DFT results

1. aluminum diboride (space group P6/mmm, No. 191): PET-OMat-S (machine-learned potential) formation energy 0.0 eV/atom; vs experiment: formation enthalpy -16 kcal/mol (298 K)